Calculated properties

Compound  Case  Functional  Remark  Fermi-contact term A_iso for La-139, atom of highest spin density, q = +2 [MHz]
near-interfacial V_O defect with one H atom added, a-La₂O₃ on a-SiO₂  z = 3.1 Å into amorphous La₂O₃, with z = 0 at interface 1  HSE06  one site in one model; the passivant doesn't stay bonded at the defect; its depth differs with its charge; this method missed its lab check  508.4